| crystal | space group | case | method | E_vac − EF [eV] |
|---|---|---|---|---|
| Mg2In (11-20) surface | P-62m, no. 189 | outermost layer 2 Mg, subsurface Mg | r2SCAN | 3.84 |
| Ni2CuAl3 (1 1 0) surface | P4/mmm, no. 123 | outermost layer Ni2CuAl3, subsurface Ni2CuAl3 | r2SCAN | 4.79 |